DFT results

the gas-phase reaction SnMe3(GeH3) → SnMe3 + GeH3 was studied in ωB97M(2)//PBE0-D3(BJ), where its bond dissociation energy at 298 K (as an enthalpy) equals 275.7 kJ mol⁻¹.

the gas-phase reaction PtBr4 → PtBr3 + Br was studied in ωB97M(2)//PBE0-D3(BJ) (remark: not checked against measurements; the functionals disagree widely; a ground state's spin is unsure), where its bond dissociation energy at 298 K (as an enthalpy) equals 147.3 kJ mol⁻¹.

the gas-phase reaction MoCl5(OMe) → MoCl5 + OMe was studied in CCSD(T)//PBE0-D3(BJ) (remark: not checked against measurements), where its bond dissociation energy at 298 K (as an enthalpy) equals 194.6 kJ mol⁻¹.

the gas-phase reaction YF2 → YF + F was studied in ωB97M-V//PBE0-D3(BJ) (remark: not checked against measurements), where its bond dissociation energy at 298 K (as an enthalpy) equals 603.8 kJ mol⁻¹, its reaction free energy at 298 K and 1 bar equals 573 kJ mol⁻¹, its reaction free energy at 500 K and 1 bar equals 552 kJ mol⁻¹ and its reaction free energy at 700 K and 1 bar equals 530 kJ mol⁻¹.

Within ωB97M(2)//PBE0-D3(BJ), the gas-phase reaction GaCl2(OSiH3) → GaCl2 + OSiH3 (remark: not checked against measurements) is found to have a bond dissociation energy at 298 K (as an enthalpy) of 436.1 kJ mol⁻¹.

the gas-phase reaction InCl2(NHiPr) → InCl2 + NHiPr was studied in r²SCAN-D4//PBE0-D3(BJ) (remark: not checked against measurements), where its bond dissociation energy at 298 K (as an enthalpy) equals 239.4 kJ mol⁻¹.

Within CCSD(T)//PBE0-D3(BJ), the gas-phase reaction PH2 → PH + H is found to have a bond dissociation energy at 298 K (as an enthalpy) of 318.2 kJ mol⁻¹.

the gas-phase reaction TiCl3 → TiCl2 + Cl was studied in CCSD(T)//PBE0-D3(BJ), where its bond dissociation energy at 298 K (as an enthalpy) equals 437.7 kJ mol⁻¹.

Within r²SCAN-D4//PBE0-D3(BJ), the gas-phase reaction Hf(vinyl)(OMe)3 → Hf(OMe)3 + vinyl (remark: not checked against measurements) is found to have a bond dissociation energy at 298 K (as an enthalpy) of 330.1 kJ mol⁻¹.

the gas-phase reaction In(hmds)3 → In(hmds)2 + hmds (hmds: bis(trimethylsilyl)amido) was studied in PBE0-D3(BJ) (remark: not checked against measurements), where its bond dissociation energy at 298 K (as an enthalpy) equals 339.0 kJ mol⁻¹ and its reaction entropy at 298 K and 1 bar equals 273 J/(mol K).

the gas-phase reaction PMe2(iPr) → PMe2 + iPr was studied in PBE0-D3(BJ), where its bond dissociation energy at 298 K (as an enthalpy) equals 273.0 kJ mol⁻¹ and its reaction entropy at 298 K and 1 bar equals 200 J/(mol K).

the gas-phase reaction SnBr2 → SnBr + Br was studied in PBE0-D3(BJ) (remark: spin-orbit coupling is treated only roughly), where its bond dissociation energy at 298 K (as an enthalpy) equals 323.6 kJ mol⁻¹ and its reaction entropy at 298 K and 1 bar equals 113 J/(mol K).

the gas-phase reaction W(CO)5(NMe3) → W(CO)5 + NMe3 was studied in PBE0-D3(BJ) (remark: this method missed its lab check), where its bond dissociation energy at 298 K (as an enthalpy) equals 144.9 kJ mol⁻¹ and its reaction entropy at 298 K and 1 bar equals 185 J/(mol K).

the gas-phase reaction Zr(OMe)4(OMe2) → Zr(OMe)4 + Me2O was studied in PBE0-D3(BJ) (remark: not checked against measurements), where its bond dissociation energy at 298 K (as an enthalpy) equals 36.9 kJ mol⁻¹ and its reaction entropy at 298 K and 1 bar equals 140 J/(mol K).

the gas-phase reaction Zn(acac)2(AsH3) → Zn(acac)2 + AsH3 (acac: acetylacetonato) was studied in PBE0-D3(BJ) (remark: not checked against measurements; a ligand is only loosely held), where its bond dissociation energy at 298 K (as an enthalpy) equals 12.6 kJ mol⁻¹ and its reaction entropy at 298 K and 1 bar equals 109 J/(mol K).

Within CCSD(T)//PBE0-D3(BJ), the gas-phase reaction TeMe(NHtBu) → TeMe + NHtBu (remark: not checked against measurements; spin-orbit coupling is treated only roughly) is found to have a bond dissociation energy at 298 K (as an enthalpy) of 204.4 kJ mol⁻¹.

Within PBE0-D3(BJ), the gas-phase reaction TeHF → TeH + F (remark: spin-orbit coupling is treated only roughly) is found to have a bond dissociation energy at 298 K (as an enthalpy) of 324.4 kJ mol⁻¹ and a reaction entropy at 298 K and 1 bar of 110 J/(mol K).

Within ωB97M(2)//PBE0-D3(BJ), the gas-phase reaction TiCl3(hmds) → TiCl3 + hmds (hmds: bis(trimethylsilyl)amido) (remark: not checked against measurements) is found to have a bond dissociation energy at 298 K (as an enthalpy) of 380.3 kJ mol⁻¹.

the gas-phase reaction GeMe2(NH2)2 → GeMe(NH2)2 + Me was studied in PBE0-D3(BJ), where its bond dissociation energy at 298 K (as an enthalpy) equals 315.2 kJ mol⁻¹ and its reaction entropy at 298 K and 1 bar equals 172 J/(mol K).

Within r²SCAN-D4//PBE0-D3(BJ), the gas-phase reaction HfHCl3 → HfCl3 + H (remark: not checked against measurements) is found to have a bond dissociation energy at 298 K (as an enthalpy) of 309.4 kJ mol⁻¹.

the gas-phase reaction BiH2(SiMe3) → BiH2 + SiMe3 was studied in PBE0-D3(BJ) (remark: not checked against measurements), where its bond dissociation energy at 298 K (as an enthalpy) equals 225.9 kJ mol⁻¹ and its reaction entropy at 298 K and 1 bar equals 155 J/(mol K).

Within PBE0-D3(BJ), the gas-phase reaction BiH2(NMe2) → BiH2 + NMe2 (remark: not checked against measurements) is found to have a bond dissociation energy at 298 K (as an enthalpy) of 155.9 kJ mol⁻¹ and a reaction entropy at 298 K and 1 bar of 168 J/(mol K).

the gas-phase reaction SnH2(NMe3) → SnH2 + NMe3 was studied in PBE0-D3(BJ) (remark: not checked against measurements), where its bond dissociation energy at 298 K (as an enthalpy) equals 102.9 kJ mol⁻¹ and its reaction entropy at 298 K and 1 bar equals 146 J/(mol K).

Within ωB97M(2)//PBE0-D3(BJ), the gas-phase reaction Ir(thd)(cod) → Ir(cod) + thd (cod: 1,5-cyclooctadiene, thd: 2,2,6,6-tetramethyl-3,5-heptanedionato) (remark: not checked against measurements) is found to have a bond dissociation energy at 298 K (as an enthalpy) of 529.1 kJ mol⁻¹.

the gas-phase reaction La(hmds)3 → La(hmds)2 + hmds (hmds: bis(trimethylsilyl)amido) was studied in r²SCAN-D4//PBE0-D3(BJ) (remark: not checked against measurements), where its bond dissociation energy at 298 K (as an enthalpy) equals 464.9 kJ mol⁻¹.

the gas-phase reaction Ti(C5Me5)Br3 → Ti(C5Me5)Br2 + Br was studied in ωB97M(2)//PBE0-D3(BJ) (remark: the functionals disagree widely), where its bond dissociation energy at 298 K (as an enthalpy) equals 322.3 kJ mol⁻¹.

the gas-phase reaction RhCp(CO)(CNMe) → RhCp(CNMe) + CO (CNMe: methyl isocyanide) was studied in PBE0-D3(BJ) (remark: not checked against measurements; a ground state's spin is unsure), where its bond dissociation energy at 298 K (as an enthalpy) equals 245.2 kJ mol⁻¹ and its reaction entropy at 298 K and 1 bar equals 160 J/(mol K).

Within CCSD(T)//PBE0-D3(BJ), the gas-phase reaction ZnEt2(SMe2) → ZnEt2 + Me2S (remark: not checked against measurements) is found to have a bond dissociation energy at 298 K (as an enthalpy) of 30.8 kJ mol⁻¹.

Within CCSD(T)//PBE0-D3(BJ), the gas-phase reaction Fe(CO)4(thf) → Fe(CO)4 + THF (thf: tetrahydrofuran) (remark: a ground state's spin is unsure; a large T1 diagnostic) is found to have a bond dissociation energy at 298 K (as an enthalpy) of 106.6 kJ mol⁻¹.

the gas-phase reaction PbMe2 → PbMe + Me was studied in PBE0-D3(BJ) (remark: spin-orbit coupling is treated only roughly), where its bond dissociation energy at 298 K (as an enthalpy) equals 175.8 kJ mol⁻¹ and its reaction entropy at 298 K and 1 bar equals 132 J/(mol K).

Within CCSD(T)//PBE0-D3(BJ), the gas-phase reaction MoF5(SH) → MoF5 + SH (remark: not checked against measurements) is found to have a bond dissociation energy at 298 K (as an enthalpy) of 124.3 kJ mol⁻¹.

the gas-phase reaction Al(NEt2)3 → Al(NEt2)2 + NEt2 was studied in ωB97M-V//PBE0-D3(BJ) (remark: not checked against measurements), where its bond dissociation energy at 298 K (as an enthalpy) equals 396.6 kJ mol⁻¹, its reaction free energy at 298 K and 1 bar equals 334 kJ mol⁻¹, its reaction free energy at 500 K and 1 bar equals 290 kJ mol⁻¹ and its reaction free energy at 700 K and 1 bar equals 246 kJ mol⁻¹.